Calculated properties

compound & space group & case & method & net moment [μB per atom] \\
\hline
Co2Ag2CuIr & C2/m & - & DFT-HSE06 & 0.86 \\
Hg2 Mn1 N4 P1 & Fmm2 & - & DFT-HSE06 & 0.00 \\
Eu3 Sn1 Te5 Zn1 & R3m & (0001) in-plane biaxial strain of +3% & DFT-r2SCAN & 2.10 \\
Co1 Cr1 Cu2 O4 & P-3m1 & 120° spin-spiral state & LDA+U & 0.00 \\
Pd1 Sb2 U1 & P4/nmm & (001) in-plane biaxial strain of +2% & DFT-PBEsol & 0.00 \\
Cu2 Fe1 Pt1 & I-4m2 & - & PBEsol+SOC & 0.83 \\
Sr2LaRuO6 & P-1 & - & WC & 0.30 \\
Bi1 In2 Ir1 O8 & Cmmm & +1.6% equibiaxial strain in (001), other strain components zero & DFT-PBEsol & 0.13 \\
Al1 Ba1 O6 Ti2 & Cm & - & DFT-PBEsol & 0.09 \\
SmSeF & P4/nmm & on the lattice of SmSF & DFT-HSE06 & 1.67 \\
Bi1 Cl6 V1 & R-3 & under uniaxial strain of -1% in the [0001] direction & DFT-HSE06 & 0.25 \\
Mn3 Pd5 & P2/m & - & DFT-r2SCAN & 0.00 \\